First-principles data

[PBE0-D3(BJ)] gaseous Al(hfac)I2, hfac: hexafluoroacetylacetonate: Al-I bond length (central atom to ligand) = 2.465 Å, Al-O bond length (central atom to ligand) = 1.83 Å, central-atom Al partial charge, IAO scheme = 0.84 e, Bader charge on the central Al = 2.38 e
[ωB97X-D3(BJ)] ligand redistribution AlF3(g) + AlI3(g) → AlF2I(g) + AlFI2(g): interatomic distance R(Al-I) of the newly created bond in the first product = 2.41 Å, MBO of the newly formed Al–I bond in product 1 = 1.28, Hirshfeld charge of Al in the first product = 0.67 e, new Al–F bond length in the second product = 1.64 Å, Al–F Mayer bond order in the second product (new bond) = 1.14, partial atomic charge of aluminum in the second product (Hirshfeld method) = 0.50 e